First-principles data

Q: What does Stillinger-Weber (force field) give for orthorhombic CdHg$_{2}$ZnS$_{4}$ (cadmium mercury zinc sulfide) (space group Amm2, No. 38)?
A: The Θ$_{D}$ (elastic) is 243.4 K.

Task: estimate the DFT (r2SCAN) result for rhombohedral LiNbO$_{3}$ (space group R3c, No. 161).
Answer: static k value 34.4
Experiment gives LiNbO3 (R3c) a static permittivity of 28 (single crystal, 298 K, component along modulating field).

Task: estimate the DFT (PBEsol) result for hexagonal KBeSb (potassium beryllium antimonide) (space group P$\bar{6}$m2, No. 187) (remark: doubtful).
Answer: average high-frequency dielectric constant 7.835 and direction-averaged n(0) 2.799

Task: estimate the hybrid DFT (HSE06) result for orthorhombic PtPdFr2O4 (space group Amm2, orthorhombic).
Answer: theoretical band gap 0.00 eV

Task: estimate the rVV10 result for tetragonal intermetallic Sr$_{2}$MgLi (space group P4mm, No. 99).
Answer: mean atomic volume 35.7 Å^3/atom

Task: estimate the DFT (LDA) result for Al4Ge (space group I4/m).
Answer: ΔH$_{f}$ 0.06 eV/atom

Q: What does PET-MAD-S 1.6 (machine-learned potential) give for tetragonal Y$_{4}$Ga$_{2}$N (yttrium gallium nitride) (space group I4/mmm, No. 139)?
A: The ΔH$_{f}$ is -1.00 eV/atom.

Q: What does DFT (PBEsol) give for tetragonal LaCdSi (lanthanum cadmium silicide) (space group I4$_{1}$md, No. 109)?
A: The B$_{0}$ is 76 GPa.